{"formula": "Al6PAs5", "sg": "Cm", "case": "neutral missing As atom (V_{As}) (site 1 of 5), cell size N_atoms = 24", "xc": "DFT-LDA", "computed gap between the highest occupied and lowest unoccupied levels [eV]": 0.000, "computed largest Eg near the Fermi energy [eV]": 0.211}
{"formula": "Ge7Si5", "sg": "Cm", "case": "substitutional In on the Ge site (In_{Ge}) (site 4 of 7), substituted fraction x = 1/21", "xc": "r2SCAN meta-GGA", "computed gap between the highest occupied and lowest unoccupied levels [eV]": 0.000}
{"formula": "B20 CoSi", "case": "substitutional Fe on the Co site (Fe_{Co}), 25% Fe substitution", "xc": "HSE06 hybrid DFT", "remark": "doubtful: the moment doesn't fit the electron count, so bands are partly filled on this k-mesh", "computed gap between the highest occupied and lowest unoccupied levels [eV]": 0.000, "M_tot per cell [μB]": 1.667, "largest single-site spin moment (m_max) [μB]": 1.113}
{"formula": "CsAl3", "sg": "F222", "case": "substitutional Pb on the Al site (Pb_{Al}) (4-fold site), substituted fraction x = 1/18", "xc": "r2SCAN meta-GGA", "computed gap between the highest occupied and lowest unoccupied levels [eV]": 0.000}
{"formula": "ordered Cd0.2Zn0.8Se", "sg": "R3m", "case": "substitutional As on the Se site (As_{Se}) (site 2 of 5), 20% As substitution", "xc": "rev-vdW-DF2", "computed gap between the highest occupied and lowest unoccupied levels [eV]": 0.000}
{"formula": "YPtBi", "sg": "R3m", "case": "neutral O interstitial defect (O_{i}), -1.5% biaxial strain in the (111) plane, 24-atom supercell", "xc": "r2SCAN meta-GGA", "computed gap between the highest occupied and lowest unoccupied levels [eV]": 0.000}
{"formula": "SnC", "sg": "P63mc", "case": "neutral Sn on the C site (Sn_{C}) (site 1 of 3), cell size N_atoms = 48", "xc": "GGA-PBEsol", "computed gap between the highest occupied and lowest unoccupied levels [eV]": 0.000}
{"formula": "In4P3Sb", "sg": "P3m1", "xc": "PBE+D3", "computed gap between the highest occupied and lowest unoccupied levels [eV]": 0.000}
{"formula": "ZnAl2O4 spinel", "sg": "Fd-3m", "case": "neutral H interstitial, 28-atom cell", "xc": "HSE06@PBE", "computed gap between the highest occupied and lowest unoccupied levels [eV]": 2.026, "M_tot per cell [μB]": 1, "largest single-site spin moment (m_max) [μB]": 0.198}
{"formula": "ordered In0.5Ga0.5N", "sg": "P3m1", "case": "substitutional O on the N site (O_{N}) (site 3 of 6), substituted fraction x = 1/18", "xc": "GGA-PBEsol", "computed gap between the highest occupied and lowest unoccupied levels [eV]": 0.000}
{"formula": "In2GaAlSb4", "sg": "R3m", "xc": "TPSS", "computed gap between the highest occupied and lowest unoccupied levels [eV]": 0.000}
{"formula": "ordered Ge0.75Si0.25", "sg": "P63mc", "case": "neutral Si on the Ge site (Si_{Ge}) (next to 1 Ge and 3 Si), cell size N_atoms = 32", "xc": "GGA-PBEsol", "computed gap between the highest occupied and lowest unoccupied levels [eV]": 0.185}
{"formula": "MnAl2Te4", "sg": "I-42m", "case": "Ge substituting for Al, 1 in 8", "xc": "GGA-PBEsol", "computed gap between the highest occupied and lowest unoccupied levels [eV]": 0.000}
{"formula": "LiSrIn3P4", "sg": "P-43m", "case": "Cd substituting for In, 16.7% Cd", "xc": "PBE0", "computed gap between the highest occupied and lowest unoccupied levels [eV]": 0.000, "M_tot per cell [μB]": 1, "largest single-site spin moment (m_max) [μB]": 0.104}
{"formula": "SC16 GaAs", "sg": "Pa-3", "case": "Te substituting for As, 12.5% Te", "xc": "DFT-LDA", "computed gap between the highest occupied and lowest unoccupied levels [eV]": 0.000}
{"formula": "TaNbSb2", "sg": "P1", "case": "Ti substituting for Ta (site 3 of 4), 25% Ti", "xc": "GGA-PBEsol", "computed gap between the highest occupied and lowest unoccupied levels [eV]": 0.000}